{"formula": "bare Ru(0001)", "case": "triethylaluminium adsorbed on a full inhibitor layer of aniline (bound by aniline → C6H6N* + ½ H2; 1.9 per nm²), 1.57 nm² cell", "xc": "optB88-vdW//r2SCAN+rVV10", "remark": "not checked against measurements", "adsorption energy for molecular (undissociated) adsorption, negative if favourable [eV]": -1.79}
{"formula": "a-TiO2 slab with 4.1 surface OH per nm²", "case": "MoO2Cl2 adsorbed on a full inhibitor layer of acetic acid (bound by AcOH + OH* → C2H3O2* + H2O; 4.1 per nm²), less one molecule per cell,, in-plane cell area 1.46 nm²", "xc": "r2SCAN+rVV10", "remark": "not checked against measurements; one patch of a glass that a learned potential made", "adsorption energy for molecular (undissociated) adsorption, negative if favourable [eV]": -1.00}
{"formula": "a-SiO2 slab with 4.1 surface OH per nm²", "case": "bis(tert-butylimido)bis(dimethylamido)molybdenum adsorbed on a full inhibitor layer of (dimethylamino)trimethylsilane (bound by SiMe3(NMe2) + H* → SiC3H9* + C2H7N; 2.8 per nm²), less one molecule per cell,, in-plane cell area 1.45 nm²", "xc": "HSE06-D3(BJ)//r2SCAN+rVV10", "remark": "not checked against measurements; one patch of a glass that a learned potential made; the slab has a lower form", "adsorption energy for molecular (undissociated) adsorption, negative if favourable [eV]": -0.84}
{"formula": "a-Si3N4 surface bearing 4.3 NH2 groups and 4.3 NH groups per nm²", "case": "(cyclopentadienyl)trimethoxohafnium adsorbed, in-plane cell area 1.16 nm²", "xc": "r2SCAN+rVV10", "remark": "not checked against measurements; one patch of a glass that a learned potential made; the slab has a lower form", "adsorption energy for molecular (undissociated) adsorption, negative if favourable [eV]": -1.32}
{"formula": "amorphous Al2O3 with 7.2 OH nm⁻² after the reaction O-H* + WCl5 → O-WCl4* + HCl", "case": "H2 adsorbed, in-plane cell area 1.11 nm²", "xc": "HSE06-D3(BJ)//r2SCAN+rVV10", "remark": "not checked against measurements; one patch of a glass that a learned potential made; the precursor's own reaction is doubtful; the slab has a lower form", "adsorption energy for molecular (undissociated) adsorption, negative if favourable [eV]": -0.01}
{"formula": "clean TiN(100) surface", "case": "tricarbonyl(2,3-dimethylbutadiene)ruthenium adsorbed on a full inhibitor layer of butanal (bound by butanal → C4H7O* + ½ H2; 5.6 per nm²), less one molecule per cell,, in-plane cell area 1.78 nm²", "xc": "rev-vdW-DF2//r2SCAN+rVV10", "remark": "not checked against measurements; its electronic state is in doubt", "adsorption energy for molecular (undissociated) adsorption, negative if favourable [eV]": -0.46}
{"formula": "clean W(110)", "case": "methoxo(methyl)bis(methylcyclopentadienyl)hafnium adsorbed on a full inhibitor layer of pyridine (bound by pyridine → C5H4N* + ½ H2; 4.7 per nm²), in-plane cell area 1.48 nm²", "xc": "r2SCAN+rVV10", "remark": "not checked against measurements", "adsorption energy for molecular (undissociated) adsorption, negative if favourable [eV]": -0.71}
{"formula": "clean Cu(111)", "case": "trihydrido(trimethylamine)aluminium adsorbed, in-plane cell area 0.88 nm²", "xc": "RPBE//r2SCAN+rVV10", "remark": "not checked against measurements", "adsorption energy for molecular (undissociated) adsorption, negative if favourable [eV]": -0.43}